DFT results

At the HSEsol level, cubic MgCd7Te8 [F-43m] shows a theoretical band gap with spin-orbit coupling of 1.37 eV, a density of 5.59 g/cm³ and an energy above competing phases of 1 meV/atom.
According to HSEsol, monoclinic Rb4NaNb5O15 [Pm] has a theoretical band gap with spin-orbit coupling of 3.40 eV, a density of 5.48 g/cm³ and an energy above competing phases of 36 meV/atom.